Calculated properties

| Formula | Symmetry | Case | Method | Remark | Result |
|---|---|---|---|---|---|
| fluorite-type PtSn2 | - | under +4.5% shear between [110] and [001] | BEEF-vdW | - | density of states within about 0.2 eV of the Fermi level 0.389 states/eV per atom; mean Fermi velocity 8.644 10⁵ m/s; energy relative to the unstrained cell 3.874 meV/atom; shear stress 1.051 GPa |
| Nb8Si | I4/mmm | - | DFT-PBEsol | - | density of states within about 0.2 eV of the Fermi level 0.950 states/eV per atom |
| Hf2ZrO | Cc | - | DFT-PBEsol | - | density of states within about 0.2 eV of the Fermi level 0.353 states/eV per atom |
| MnCoP | P-62m | - | optB88-vdW | - | density of states within about 0.2 eV of the Fermi level 0.622 states/eV per atom; spin polarisation near the Fermi level -29.72 %; largest spin moment on one atom 2.709 μB |
| α′-Ag3In | Pm-3m | [110] axis strained by +2.4%, remaining dimensions unchanged | SCAN | - | density of states within about 0.2 eV of the Fermi level 0.290 states/eV per atom; mean Fermi velocity 12.74 10⁵ m/s |
| Mo3Sb | Pm-3n | under biaxial strain of +1% in the (001) plane | SCAN | - | density of states within about 0.2 eV of the Fermi level 0.662 states/eV per atom |
| Ti7AlN2 | Fm-3m | - | DFT-PBEsol | - | density of states within about 0.2 eV of the Fermi level 0.994 states/eV per atom; shear modulus (Hill average) 82.64 GPa; Young's modulus (Hill average) 214.0 GPa; elastic constant C11 284.9 GPa; elastic constant C12 118.5 GPa; elastic constant C44 82.28 GPa |
| NpOSe | P4/nmm | +2.4% [100] uniaxial strain | optB88-vdW+U | doubtful: the cells may be in different spin or electronic states, so their differences needn't come from the stated change | density of states within about 0.2 eV of the Fermi level 0.051 states/eV per atom; spin polarisation near the Fermi level 63.35 %; largest spin moment on one atom 3.155 μB |
| LaIrAs | I41md | -3% uniaxial strain along [100] | DFT-PBEsol | doubtful: the average over energy may be far from the value at the Fermi level itself, and can even change the other way | density of states within about 0.2 eV of the Fermi level 0.558 states/eV per atom |
| Cr3Al4 | I4/mmm | under biaxial strain of -2.4% in the (001) plane | SCAN+rVV10 | - | density of states within about 0.2 eV of the Fermi level 0.323 states/eV per atom; spin polarisation near the Fermi level -15.86 %; largest spin moment on one atom 2.232 μB |
| BaNiPb3 | I4mm | - | DFT (r2SCAN) | - | density of states within about 0.2 eV of the Fermi level 0.387 states/eV per atom |
| SrMnAs | P4/nmm | under 4.5 GPa | BLYP | - | density of states within about 0.2 eV of the Fermi level 0.540 states/eV per atom; spin polarisation near the Fermi level -30.61 %; largest spin moment on one atom 2.120 μB |
| Ta6InBi | Pm-3 | - | DFT (LDA) | - | density of states within about 0.2 eV of the Fermi level 1.247 states/eV per atom |
| SrCuSi | P63/mmc | - | DFT-PBEsol | - | density of states within about 0.2 eV of the Fermi level 0.699 states/eV per atom |
| NpTe | Fm-3m | - | DFT-PBEsol | - | density of states within about 0.2 eV of the Fermi level 4.193 states/eV per atom; mean Fermi velocity 0.856 10⁵ m/s; spin polarisation near the Fermi level 89.75 %; largest spin moment on one atom 3.896 μB |
| ReB3 | R-3m | - | SCAN | - | density of states within about 0.2 eV of the Fermi level 0.301 states/eV per atom |
| ZrTaNbSb | I4/mmm | - | hybrid DFT (HSE06) | - | density of states within about 0.2 eV of the Fermi level 0.517 states/eV per atom |
| TaMoAsSb | Imm2 | - | DFT (r2SCAN) | - | density of states within about 0.2 eV of the Fermi level 0.387 states/eV per atom; mean Fermi velocity 4.206 10⁵ m/s |
| Sr2FeTaO6 | P4/mmm | (001) plane strained biaxially by +3%, remaining dimensions unchanged | DFT (r2SCAN) | - | density of states within about 0.2 eV of the Fermi level 0.113 states/eV per atom; spin polarisation near the Fermi level -63.52 %; largest spin moment on one atom 4.108 μB; energy relative to the unstrained cell 27.30 meV/atom; mean in-plane stress, positive in tension 11.02 GPa |
| GaBiS4 | Cmmm | - | WC | - | density of states within about 0.2 eV of the Fermi level 0.723 states/eV per atom |
| Mo2ReS4Se2 | P3m1 | - | optB88-vdW | - | density of states within about 0.2 eV of the Fermi level 0.308 states/eV per atom |
| YGa3 | Pm-3m | - | LAK | doubtful | density of states within about 0.2 eV of the Fermi level 0.409 states/eV per atom; mean Fermi velocity 7.144 10⁵ m/s |
| NiAg6 | R-3m | constrained to the PdAg6 lattice | DFT-PBEsol | - | density of states within about 0.2 eV of the Fermi level 0.394 states/eV per atom |
| CrMn2Pt | Fm-3m | constrained to the CrMn2Co lattice | DFT-PBEsol | doubtful | density of states within about 0.2 eV of the Fermi level 1.115 states/eV per atom; mean Fermi velocity 2.453 10⁵ m/s; spin polarisation near the Fermi level -5.88 %; shear modulus (Hill average) 59.12 GPa; Young's modulus (Hill average) 167.7 GPa; elastic constant C11 357.1 GPa |
| Mo2Mn2FeCoGa2 | P-4m2 | - | vdW-DF-cx | - | density of states within about 0.2 eV of the Fermi level 0.830 states/eV per atom |
| Ga3AlBSb5 | R3m | - | DFT (LDA) | - | density of states within about 0.2 eV of the Fermi level 0.034 states/eV per atom |
| cubic SrVO3 | - | under +6.75% shear between [110] and [001] | DFT-PBEsol | - | density of states within about 0.2 eV of the Fermi level 0.323 states/eV per atom |
| LaV2 | P6/mmm | - | MS-PBEl | not the ground state; doubtful | density of states within about 0.2 eV of the Fermi level 1.734 states/eV per atom; mean Fermi velocity 2.541 10⁵ m/s |
| Hf3VC3N | R3m | - | r²SCAN+D3(BJ) | - | density of states within about 0.2 eV of the Fermi level 0.197 states/eV per atom |
| MoCu | Pmma | - | DFT (r2SCAN) | - | density of states within about 0.2 eV of the Fermi level 0.684 states/eV per atom; mean Fermi velocity 3.951 10⁵ m/s |
| Ba2SrRuSe6 | R-3 | - | DFT-PBEsol | - | density of states within about 0.2 eV of the Fermi level 0.850 states/eV per atom; spin polarisation near the Fermi level 12.74 %; largest spin moment on one atom 1.103 μB |
| Y2ZnIn | P4/mmm | - | BEEF-vdW | - | density of states within about 0.2 eV of the Fermi level 0.756 states/eV per atom; mean Fermi velocity 3.175 10⁵ m/s |